At the PET-OMat-S (machine-learned potential) level, Tl₃AsSe₂S (Cm) shows a formation energy per atom of -0.32 eV atom⁻¹.
According to PBEsol, ordered InAs₀.₅Sb₀.₅ (P3m1) has a formation energy per atom of -0.11 eV atom⁻¹.
According to r²SCAN, ordered CdSnAs₀.₅P₁.₅ (C2) has a formation energy per atom of -0.18 eV atom⁻¹.
According to PBE+D3(BJ), ordered Sn₀.₅Si₀.₅O₂ (Pmn2₁) (remark: doubtful: it includes the strain energy of another functional's geometry) has a formation energy per atom of -1.96 eV atom⁻¹.